Computed values

| Formula | Symmetry | Theory | Volume [Å³/atom] |
|---|---|---|---|
| Y6C3SeS2 | C2/m | DFT (r2SCAN) | 19.4 |